Computed values

When a (0001)-oriented C3CaO6Ti6 surface [P-31m, #162] is calculated with r2SCAN meta-GGA, the γ_surf is 0.94 J/m². When a (10-12)-oriented Mg3Sc2Si3 surface [P63/mcm, #193] is calculated with r2SCAN meta-GGA, the γ_surf is 1.00 J/m². We ran r2SCAN meta-GGA on MgPtSi [P-62m, #189] and found that its atomic volume is 15.7 Å^3/atom. We ran r2SCAN+rVV10 on B2 ScCu [Pm-3m] (no spin) and found that its formation energy is -0.26 eV per atom. When CuNi3Pt8 [P-3m1, #164] is calculated with r2SCAN meta-GGA, the atomic volume is 14.2 Å^3/atom. We ran DFT (PBEsol) on Al5Mo7N14 [Cmcm, #63] and found that its formation energy is -0.95 eV per atom. When AcLiMgN2 [P2/m, #10] is calculated with DD-r2SCANH with spin-orbit coupling, the DD-r2SCANH minimum direct gap minus fundamental gap is 0.07 eV. We ran r2SCAN meta-GGA on a (112)-oriented AlO6Y3 surface [P21/c, #14] and found that its EA (semi-local DFT) is 1.11 eV and its VBM depth below vacuum (semi-local functional) is 6.52 eV. We ran r2SCAN+U on Cu2O9Y4 [P-421c, #114] and found that its bulk modulus B0 is 144 GPa. We ran r2SCAN meta-GGA on Ag16Cu8O32P7Sb [P1, #1] and found that its calculated energy gap is 0.51 eV. When AlBr2Cs2LiTe2 [P2/c, #13] is calculated with r2SCAN+rVV10, the atomic volume is 37.2 Å^3/atom. When CdHg3O4 [C2, #5] is calculated with HSE06 hybrid DFT, the calculated direct gap Eg^dir is 2.19 eV and the calculated Eg (with SOC) is 2.23 eV. We ran HSE06 hybrid DFT on Ba3Hf2Nb2O12 [Pn-3m, #224] and found that its atomic volume is 14.3 Å^3/atom. When CdHf2O7Pd [Cmcm, #63] is calculated with r2SCAN+rVV10, the formation energy is -2.49 eV per atom. We ran r2SCAN meta-GGA on C15LiNb12S6Ta6 [P31m, #157] and found that its elastic modulus (E) is 203 GPa. When the (22-41) surface of Ni7CuGe2Si2 [P-62m] is calculated with r2SCAN meta-GGA, the Ead of H using r²SCAN is -0.76 eV. When MgRu4V3 [Im-3m, #229] is calculated with r2SCAN meta-GGA, the magnetization M is 0.10 μB/atom. We ran r2SCAN+D4 on HN2O2PRa2 [P212121, #19] and found that its bulk modulus B0 is 69 GPa. When LiRh2Y2 [P4/mbm, #127] is calculated with DFT (PBEsol), the calculated energy gap is 0.00 eV. When B2Ni7Sc3 [Cmmm, #65] is calculated with r2SCAN meta-GGA, the atomic volume is 12.0 Å^3/atom. When Mo12O47SeTiZr5 [P1, #1] (start: r²SCAN) is calculated with GW (G0W0@r2SCAN), the calculated energy gap is 3.32 eV. We ran OFR2 on CoTc3 [P63/mmc, #194] and found that its formation energy is -0.06 eV per atom. When Hg3Mo8Se16 [P-3m1, #164] is calculated with r2SCAN+rVV10, the mass density is 7.25 g/cm3, the energy relative to competing phases is 23 meV/atom and the cohesive energy (E_coh) is 4.11 eV per atom. We ran HSE06 hybrid DFT on FeLaMgO5Sr [P4mm, #99] and found that its formation energy is -2.70 eV per atom. When Co2MgTh [Pmma, #51] is calculated with r2SCAN meta-GGA, the maximum magnetic moment on an individual atom is 1.80 μB, the magnetisation μ0M is 0.44 T, the magnitude of the spin polarisation of the Fermi-level density of states is 42 % and the energy by which FM order is favored over the best competing order is 5 meV per magnetic atom. When Sc2Ni [Fd-3m] (compare: structure) is calculated with RPBE against the same structure, the E − E_ref (RPBE, ref: lower-energy structure in the trial report) is 11 meV/atom. When Cr2O12SiZr2 [Pbcn, #60] is calculated with BEEF-vdW, the atomic volume is 17.0 Å^3/atom. We ran HSE06 hybrid DFT on As2NiRb2 [Cmcm, #63] and found that its calculated energy gap is 1.55 eV. When AlFGe3HKMg6O14 [P1, #1] is calculated with r2SCAN meta-GGA, the bulk modulus B0 is 56 GPa. We ran r2SCAN meta-GGA on a (210)-oriented Ca3SnTe4 surface [Pm-3m, #221] and found that its γ_surf is 0.47 J/m². When As4CrIn2Sn [I-42m, #121] is calculated with HSE06+D3, the calculated direct gap Eg^dir is 0.32 eV, the mass density is 5.55 g/cm3 and the energy relative to competing phases is 115 meV/atom. We ran HSE06 hybrid DFT on AlAsSrTe [Pca21, #29] and found that its atomic volume is 31.8 Å^3/atom.